Computed values

crystal & case & functional & remark & Al 2p3/2 binding energy shift relative to the substrate peak [eV] \\
\hline
non-crystalline Al2O3 carrying 7.2 OH per nm² of surface & surface Al atom (bonded to 5 O, and to F of the adsorbate; 3.5 Å below the adsorbate-free surface's top heavy atom) beside reacted XeF2 (split into Xe (with no bond to the surface) and 2 × F (on Al)), surface coverage 0.90 nm⁻² & PBEsol ΔSCF on r2SCAN+rVV10 geometries & its lab check passed, but had no case like this; one small patch, and a learned potential made the glass; the surface is metastable, as it has a lower form; other products may be lower & -0.08 \\